Computed values

Formula & Space group & System & Theory & Defect formation energy [eV] \\
\hline
Rb$_{2}$LiLuCl$_{6}$ & No. 225 & neutral vacancy on the Lu sublattice, 40-atom cell, μ$_{i}$ = μ$_{i}$(pure element) & DFT (PBEsol) & 11.41 \\
Ir$_{2}$PtCuAl$_{8}$ & No. 89 & neutral vacancy on the Ir sublattice (next to 8 Al and 2 Cu), 24-atom cell, μ$_{i}$ = μ$_{i}$(pure element) & r2SCAN meta-GGA & 2.87 \\